Computed values

With HISS, we obtain for Zn<sub>3</sub>Cd<sub>4</sub>S<sub>5</sub>Te<sub>2</sub> (R3m) a theoretical band-gap energy of 0.85 eV.
With HSE06, we obtain for ordered Ga<sub>0.75</sub>Al<sub>0.25</sub>As<sub>0.5</sub>Sb<sub>0.5</sub> (R3m) (-2% uniaxial strain along [1-100]) a theoretical lowest direct bandgap of 0.173 eV.
With vdW-DF3-opt1, we obtain for Cs2ZnPbCl6 (Fm-3m) a cell volume per atom of 29.0 Å³/atom.
Calculations on Sn<sub>2</sub>Si<sub>3</sub>C<sub>3</sub> (Pm) with HSE06 yield a density of electronic states g(E) within roughly 0.2 eV on either side of the Fermi level of 0.160 states/eV per atom, a G<sub>H</sub> of 66.83 GPa, a VRH-averaged elastic modulus E of 164.0 GPa, a Voigt-Reuss-Hill Poisson ratio ν<sub>VRH</sub> of 0.227, a polycrystalline longitudinal elastic wave velocity v<sub>l</sub> of 6.168 km s⁻¹ and a polycrystalline shear wave velocity of 3.666 km s⁻¹.